V6AlSb (space group Pm-3) was studied in PBEsol+DMFT, where its long-time d-shell moment in the paramagnet (maximum over sites) equals 0.358 Bohr magnetons, its max. d-shell μ_inst equals 1.932 Bohr magnetons and its mass enhancement factor equals 1.373.
Within DFT-PBEsol, BaPd2Ga intermetallic (space group R-3m) is found to have a room-temperature resistivity of 27.1 uOhm cm.
PtAg5 (space group P-6m2) was studied in PET-MAD-S 1.6 (machine-learned potential) (remark: without LO-TO splitting), where its top zone-centre optical mode equals 165 cm⁻¹.
Hf2Si (space group I4/mcm) (+1.2% biaxial strain in the (001) plane) was studied in DFT-PBEsol, where its mean density of states in a window of roughly ±0.2 eV centred on E_F equals 0.388 states/eV per atom, its strain energy equals 5.021 meV per atom and its mean in-plane stress σ_∥ (positive = tensile) equals 3.654 GPa.
Within PET-MAD-S 1.6 (machine-learned potential), GaB4N4P (space group R3m) is found to have a formation energy from the elements of -0.57 eV per atom.
cadmium mercury zinc selenide (Cd2HgZnSe4) (space group Cm) ((001)-plane biaxial strain: +0.8%) was studied in DFT-r2SCAN, where its frequency of the lowest Γ-point optical mode (negative values denote imaginary frequencies) equals 24.68 cm⁻¹.
Cd3STe2 (space group Imm2) ((001)-plane biaxial strain: -2%) was studied in DFT-HSE06, where its theoretical smallest direct gap equals 1.320 eV, its strain energy equals 3.675 meV per atom and its mean in-plane stress σ_∥ (positive = tensile) equals -0.943 GPa.
Zr3AgZn2 intermetallic (space group P4/mmm) was studied in DFT-HSE06, where its bulk modulus B equals 110 GPa.